DFT results

the gas-phase dissociative ionization e⁻ + InMe2(SH) → InMe(SH)⁺ + CH3 + 2 e⁻ was studied in B2GP-PLYP-D3(BJ)//ωB97X-D3(BJ) (remark: not checked against measurements), where its thermodynamic threshold (T = 0 K) equals 9.11 eV.